Computed values

With r2SCAN, we obtain for o-MAX TiMo2AlC2 a volume of 12.1 Å³ per atom. With HSE06, we obtain for Zr2Ni2GaSb (I-42d) a lattice constant a of 5.987 Å, a lattice constant c of 11.96 Å, a density of 7.612 g/cm³, a mean distance to the nearest neighbour of 2.561 Å and a mean distance from Ga to its 10 nearest neighbours of 2.816 Å. With SevenNet-0 (machine-learned potential), we obtain for LuInTa2O8 (Cm) a volume of 14.8 Å³ per atom. Calculations on Mg2ZrTiO6 (C2/m) with SevenNet-0 (machine-learned potential) (remark: without LO-TO splitting) yield a highest zone-center phonon of 762 cm⁻¹. With PBEsol+D4, we obtain for Na2Li4PSb (Pmm2) (remark: doubtful: it relaxed to a cell whose proportions differ from the given one's by over 8%) a hole mass (harmonic mean over directions) of 0.368 m_e, a shear modulus (Hill average) of 12.06 GPa, a Young's modulus (Hill average) of 29.54 GPa, a Poisson's ratio (Hill average) of 0.224 and a longitudinal speed of sound in a polycrystal of 3.755 km/s. Calculations on Ba2Cu2Cd2S5 (C2/m) (uniaxial strain ε = +1% along [001]) with r2SCAN yield a longest distance from Cu to its first shell of neighbours of 2.303 Å and a mean transverse strain of -0.224 %. Calculations on Ca3GeO5 (P-43m) with HSE12 yield a lowest optical phonon at the zone centre (negative if imaginary) of 147.3 cm⁻¹. With PBEsol, we obtain for CsBeAs (C2/m) (remark: without LO-TO splitting) a highest zone-center phonon of 630 cm⁻¹. With r2SCAN, we obtain for pyrochlore Lu2Ti2O7 (Fd-3m) (uniaxial strain ε = +0.5% along [001]) a volume of 11.4 Å³ per atom. With r2SCAN, we obtain for YBiO2S (P3m1) a volume of 17.5 Å³ per atom. With r2SCAN, we obtain for CaPbTi2O6 (Amm2) an elastic Debye temperature of 419.6 K. Calculations on CuCdAlS3 (Cm) (+2% biaxial strain in the (001) plane) with HSE06 yield a volume of 21.1 Å³ per atom.